DFT results

With RPBE//r2SCAN+rVV10, we obtain for a neutral Ga atom on Ge's site in H-covered Ge(111) (1.25 nm² cell) (remark: r2SCAN+rVV10 missed its lab check) a segregation energy from the eighth atomic layer to the top atomic layer (negative if favourable) of 0.19 eV, a segregation energy from the eighth atomic layer to the second atomic layer (negative if favourable) of 0.09 eV, a segregation energy from the eighth atomic layer to the third atomic layer (negative if favourable) of 0.02 eV, a segregation energy from the eighth atomic layer to the fourth atomic layer (negative if favourable) of 0.02 eV and a segregation energy from the eighth atomic layer to the top atomic layer, with that site's H gone to the gas as ½ H2 (negative if favourable) of 0.31 eV.